Computed values

[rev-vdW-DF2 on r2SCAN+rVV10 geometries] porous organosilicate glass (SiCOH) with two methyl groups to three Si (modelled as Si27C18O45H54), one HCl molecule, at one cell's bottleneck, centred 3.06 Å from the nearest atom of the undisturbed glass, closest contact H to H 2.10 Å (remark: not checked against measurements; the glass is a bond-switching model; a lower path may be missing; the top is approximate, as no saddle converged): barrier to permeation (highest point of the easiest path through the glass, relative to the free gas) = -0.23 eV, barrier to diffusion (highest point of the easiest path through the glass, relative to the lowest site) = 0.22 eV
[r2SCAN on r2SCAN+rVV10 geometries] amorphous SiO2 (densified), one HF molecule, at one cell's bottleneck, in a ring of 10 Si and 10 O atoms, centred 1.9 Å from the nearest atom of the undisturbed glass, closest contact H to O 1.55 Å (remark: not checked against measurements; the glass is a bond-switching model; a lower path may be missing): barrier to permeation (highest point of the easiest path through the glass, relative to the free gas) = 0.70 eV, barrier to diffusion (highest point of the easiest path through the glass, relative to the lowest site) = 0.99 eV
[r2SCAN on r2SCAN+rVV10 geometries] SiO2 glass with six Si atoms per OH group (represented by Si36O75H6), one CO molecule, at one cell's bottleneck, in a ring of 7 Si and 7 O atoms, centred 2.08 Å from the nearest atom of the undisturbed glass, closest contact O to O 2.45 Å (remark: not checked against measurements; the glass is a bond-switching model): barrier to permeation (highest point of the easiest path through the glass, relative to the free gas) = 1.24 eV, barrier to diffusion (highest point of the easiest path through the glass, relative to the lowest site) = 1.28 eV
[rev-vdW-DF2 on r2SCAN+rVV10 geometries] hydrogenated amorphous silicon carbonitride (SiCN:H) with 39% H (modelled as Si36N22C28H54), one CO molecule, at one cell's bottleneck, centred 2 Å from the nearest atom of the undisturbed glass, closest contact C to H 2.14 Å (remark: not checked against measurements; the glass is a bond-switching model; for the intact gas, which may also react with the glass): barrier to permeation (highest point of the easiest path through the glass, relative to the free gas) = 0.43 eV, barrier to diffusion (highest point of the easiest path through the glass, relative to the lowest site) = 0.61 eV